Computed values

hexagonal lanthanum oxide (space group P-3m1, #164), (0001) plane strained biaxially by -1.6% | hybrid DFT (HSE06) | calculated band gap Eg: 5.3 eV; vs experiment: unstrained La2O3 (P-3m1): band gap 5.4 eV
Hf1 O6 Pb2 Ti1 (space group P4/mmm, #123) | MACE-MPA-0+D3(BJ) (machine-learned potential) (remark: without LO-TO splitting) | top zone-centre optical mode: 739 cm^-1